Calculated properties

Within r²SCAN, a Zn atom (bonded to 4 O at 1.88 to 2.02 Å) in amorphous InGaZnO4 of low density (5.53 g/cm³) (defect-free, quenched sample 6) (remark: such values missed their lab check; a learned potential made the glass) is found to have a C_Q(⁶⁷Zn) of 25.2 MHz and an EFG asymmetry parameter η of 0.56.
Within PBEsol at r²SCAN's lattice, a native O interstitial in alpha-quartz SiO2 (charge -1, C1 symmetry, atom: the defect's O, with 2 Si and 1 O as neighbours) is found to have a highest single-atom vibrational wavenumber with all other atoms frozen of 644 cm⁻¹.